DFT results

[r2SCAN+rVV10] NaSnN in P63mc: ab-plane effective electron mass = 0.24 m₀, electron mass parallel to the c-axis = 0.22 m₀
[r2SCAN meta-GGA] intermetallic Sc₃RuAg₂ in P4/mmm, no. 123: mean atomic volume = 18.7 Å³/atom
[r2SCAN meta-GGA] intermetallic Hf₃Nb₃Sn₂ in R32, no. 155: density of states at the Fermi level with spin-orbit coupling = 1.27 per eV per atom
[r2SCAN meta-GGA] B₆Ba₈N₁₂Sr in Pm-3m, no. 221: average atomic basin volume of barium from Bader analysis = 25.7 Å^3, average atomic basin volume of strontium from Bader analysis = 16.4 Å^3, average atomic basin volume of boron from Bader analysis = 4.0 Å^3, average atomic basin volume of nitrogen from Bader analysis = 21.7 Å^3
[r2SCAN meta-GGA] AlC₄LiN₈Sr₂ in C2/c, no. 15: abs(C_Q) for Al = 1.87 MHz, position of the highest-frequency peak in the aluminum NQR spectrum = 0.499 MHz
[r2SCAN meta-GGA] intermetallic VCrGa in C2/m, no. 12: mean Bader effective charge Q_B of V = 0.54 e, mean Bader effective charge Q_B of Cr = -0.01 e, mean Bader effective charge Q_B of Ga = -0.53 e
[r2SCAN meta-GGA] cesium calcium tantalum chloride (Cs₂CaTa₆Cl₁₈) in R-3, no. 148: abs(C_Q) for Ca = 0.352 MHz, position of the highest-frequency peak in the calcium NQR spectrum = 0.075 MHz, principal component of the electric field gradient at the tantalum site = -18.7 ×10²¹ V/m², EFG asymmetry parameter η at the Ta site = 0.00, abs(C_Q) for Ta = 1430 MHz, position of the highest-frequency peak in the tantalum NQR spectrum = 307 MHz
[r2SCAN meta-GGA] Pt12AuIn3 in P4/mmm: mean Bader effective charge Q_B of Pt = -0.30 e, mean Bader effective charge Q_B of Au = 0.06 e, mean Bader effective charge Q_B of In = 1.16 e
[r2SCAN+U] BiMn(AsO4)2 in I-4m2: mean atomic volume = 12.7 Å³/atom
[r2SCAN + SOC] strontium cadmium antimonide (Sr₁₁Cd₆Sb₁₂) in C2/m, no. 12: r2SCAN E_g w/ SOC = 0.42 eV
[r2SCAN meta-GGA] intermetallic Cu₇Ag in Fm-3m, no. 225: reflectance (λ = 450 nm) = 58 %, reflectance (λ = 550 nm) = 67 %, reflectance (λ = 633 nm) = 72 %, reflectance (λ = 650 nm) = 75 %
[r2SCAN meta-GGA] intermetallic Sr₂Pd₃Ga₄Sn in P-4m2, no. 115: G-modulus = 23.1 GPa, E = 63.2 GPa, negative ratio of transverse to axial strain = 0.37, crystallographic density D_x = 7.11 g/cm3, bulk modulus = 77.9 GPa, universal elastic anisotropy (A_U) = 0.41
[r2SCAN+rVV10] thallium magnesium uranium selenide (Tl₂Mg₂USe₆) in C2/m, no. 12: principal component of the electric field gradient at the thallium site = -7.23 ×10²¹ V/m², EFG asymmetry parameter η at the Tl site = 0.19, principal component of the electric field gradient at the magnesium site = 0.014 ×10²¹ V/m², EFG asymmetry parameter η at the Mg site = 0.61, abs(C_Q) for Mg = 0.065 MHz, position of the highest-frequency peak in the magnesium NQR spectrum = 0.018 MHz
[r2SCAN+rVV10] NaGaCl4 in P212121: first-order pressure coefficient of the electronic gap = 8.8 meV/GPa, calculated dE_g/d ln V = -0.15 eV, calculated volume deformation potential of the minimum direct band gap = -0.16 eV, bulk modulus = 16.5 GPa
[r2SCAN meta-GGA] Ti6ZnIn in Pm-3: Ti 3d projected DOS at the Fermi level (states/eV per Ti atom) = 0.62, Zn 3d projected DOS at the Fermi level (states/eV per Zn atom) = 0.015, In 5s projected DOS at the Fermi level (states/eV per In atom) = 0.018, In 5p projected DOS at the Fermi level (states/eV per In atom) = 0.18
[r2SCAN meta-GGA] GeSbTa in P4/nmm, no. 129: ΔE_f = -0.21 eV atom⁻¹